Calculated properties

NbW2Mo3 (Cmmm), (010) surface, 14.2 Å film
functional: r2SCAN
average nearest-neighbor distance ⟨dNN⟩: 2.688 Å
slab thickness d between the centres of the outermost atoms: 12.41 Å
shortest interatomic distance: 2.624 Å

monoclinic HfGeN₂O (Cc), (010)-oriented surface, 6.2 Å film
functional: LDA
remark: doubtful: the cells may differ in a second way, such as a distortion that only some of them made, so their differences needn't come from the stated change
conduction band minimum below the vacuum level: 3.77 eV